r²SCAN predicts that the Σ3 (112) symmetric tilt grain boundary about the [11̄0] axis in CsCl-type NiAl, with Mg substituting for Ni (4.98 solute atoms per nm²) (remark: the solute changed the boundary's structure) has a nearest-neighbor Mg-Al distance (shortest) of 2.50 Å, a nearest-neighbor Mg-Ni distance (shortest) of 2.51 Å, a q_Bader(Mg solute) of 1.57 e and a GB expansion along the plane normal, referenced to the clean GB of 0.25 Å.